Calculated properties

reaction Mo((CH3)3CN)2(N(CH3)2)2* → Mo((CH3)3CN)2(N(CH3)2)* + N(CH3)2* on Si-terminated tetragonal MoSi2(112) by r²SCAN+rVV10//rev-vdW-DF2 (remark: this method puts whole depositions too far uphill) => reaction energy (each species adsorbed separately) -1.59 eV
the reaction CH2N* → CH2* + N* on Ru(0001) by optB88-vdW//rev-vdW-DF2 (remark: not checked against measurements) => reaction energy (each species adsorbed separately) -0.31 eV
RhCl(CO)* dissociation into RhCl* and CO* on the Al/Rh-terminated RhAl(110) surface by RPBE//rev-vdW-DF2 (remark: this method puts whole depositions too far uphill) => reaction energy (each species adsorbed separately) 0.47 eV
HfSiO$_{4}$ with an amorphous structure, reaction Hf-O + HCl → Hf-Cl + H-O of one molecule with one Hf-O bond, scissile bond of 1.95 Å chosen to give a low-energy product, attacked Hf center 6-fold coordinated by O, departing O 2-fold by Hf with a bond angle of 107° by rev-vdW-DF2 on r²SCAN+rVV10 geometries (remark: the same calculation in r2SCAN+rVV10 missed its lab check on reaction energies; a learned potential made the glass; other bonds change too; the search is unsure in glasses with a metal; the molecule splits at another bond first; the attacked bond doesn't fully break) => reaction energy (from the free gas and the empty glass, negative if favourable) -1.14 eV
bond scission of adsorbed CHC that gives C2* and H* on molybdenum (321) by optB88-vdW//rev-vdW-DF2 (remark: not checked against measurements) => reaction energy (each species adsorbed separately) -0.24 eV
surface reaction SiICH$_{3}$(a) → CH$_{3}$(a) + SiI(a) over Si-terminated PtSi(011) (axes b < a < c) by r²SCAN+rVV10//rev-vdW-DF2 (remark: not checked against measurements) => reaction energy (each species adsorbed separately) -0.46 eV
the reaction N(CH3)2* → CH3NCH2* + H* on Si-terminated NbSi2(10-12) by r²SCAN+rVV10//rev-vdW-DF2 (remark: not checked against measurements) => reaction energy (each species adsorbed separately) 0.28 eV
otherwise clean Si(001)-2×1, strained by −3.0% in its plane, reaction Cl* + H* → HCl(g) (recombinative desorption) at neighbouring atoms of two dimers in one row (Si-Cl and Si-H), 2.22 nm² cell by rev-vdW-DF2//r²SCAN+rVV10 (remark: not checked against measurements; a state with two lone dangling bonds may have a lower, spin-polarized form) => reaction energy (to the separated products) 2.19 eV
elementary step CH$_{3}$CH(CH)NC(CH$_{3}$)NCH(CH)CH$_{3}$* + O* → CH$_{3}$CH(C)NC(CH$_{3}$)NCH(CH)CH$_{3}$* + OH* on Co(0001) by r²SCAN+rVV10//rev-vdW-DF2 (remark: not checked against measurements; its magnetic state may differ from rev-vdW-DF2's) => reaction energy (each species adsorbed separately) 0.60 eV
reaction SiF* + H* → HF* + Si* on Rh(111) by optB88-vdW//rev-vdW-DF2 (remark: not checked against measurements) => reaction energy (each species adsorbed separately) 1.96 eV
the reaction Ti(N(CH3)2)* → Ti* + N(CH3)2* on Si/Ti-terminated Ti5Si3(0001) by rev-vdW-DF2 (remark: this method puts whole depositions too far uphill; the program warned about an electronic state) => reaction energy (each species adsorbed separately) -0.06 eV
reaction IrCp(CO)* → Ir(CO)* + (Cp)* on Ir(211) by r²SCAN+rVV10//rev-vdW-DF2 (remark: this method puts whole depositions too far uphill) => reaction energy (each species adsorbed separately) -0.41 eV